1. AuCl (No. 141): r²SCAN theoretical least direct gap 2.17 eV
2. Li7Si2O6(AsO4) (No. 8): HSE06 theoretical least direct gap 6.71 eV
3. ordered Cs1.5Rb1.5AuN6 (No. 10): HSE06 theoretical least direct gap 2.25 eV
4. Rb2CoH5 (P4/mmm): r²SCAN theoretical least direct gap 0.98 eV
5. Tl2HgBr4 (P21): HSE06 theoretical least direct gap 3.11 eV
6. Tl2HgTe4 (No. 82): HSE06 theoretical least direct gap 0.43 eV
7. LaMgAuSb2 (No. 156): HSE06 theoretical least direct gap 0.96 eV
8. Ba2MgF6 (No. 225): HSE06 theoretical least direct gap 8.69 eV, density 5.07 g/cm³, energy above competing phases 89 meV/atom